Formula, Case, Method, Remark, Result
the gas-phase reaction Pd(Me-amd)2 → Pd(Me-amd) + Me-amd, "Me-amd: N,N'-dimethylacetamidinato", a collision-limit estimate on r²SCAN-D4//PBE0-D3(BJ), not checked against measurements, "log10 k_∞ (s⁻¹), upper bound, 200 °C -15.7; log10 k_∞ (s⁻¹), upper bound, 300 °C -9.1; log10 k_∞ (s⁻¹), upper bound, 400 °C -4.5"
Al substituting for Ti at the coincidence interface of C54 TiSi2(001) with Ta-terminated WC-type TaN(0001), "one solute atom per 1.38 nm², matched at 7:19 surface cells, rotated by 4.2°, TaN strained by -1.2% and -1.8%, with a the shortest axis and c the longest", r²SCAN, "not checked against measurements; an idealized interface, with no sites tried inside the TaN; the host has moments that may be an artifact; the conductor would break within itself first", "E_seg,FS (substitutional site in bulk TiSi2, solute on the TiSi2 fracture surface, negative if favourable) -2.18 eV"